DFT results

An O atom (bonded to 2 In and 1 Ga at 1.87 to 2.10 Å) in amorphous InGaZnO₄ generated with a cooling rate of 270 K/ps (non-defective cell, melt-quench realization 3) was studied in r2SCAN (remark: such values missed their lab check; a learned potential made the glass), where its NQCC C_Q for ¹⁷O equals 5.99 MHz and its quadrupole asymmetry parameter η equals 0.47.